First-principles data

Ti2As in Pnma, (001) surface, 16.3 Å film
functional: hybrid DFT (HSE06)
average DOS within approximately ±0.2 eV of the Fermi level: 0.537 states/eV per atom

tetragonal Ba2SeH2 in I4/mmm, tetragonal
functional: PBE0
average volume per atom: 24.2 Å3/atom

monoclinic InAl2Ga2BP6 in Cm, monoclinic
functional: DFT (r2SCAN)
reciprocal of the direction-averaged inverse hole effective mass: 0.284 mₑ
InGa4BP6–InAl4BP6 mixing energy (Cm endmembers as reference): -0.124 meV per atom

TaW2S6 in Cm, sheet, 2 layers
functional: rVV10
work function Φ: 5.85 eV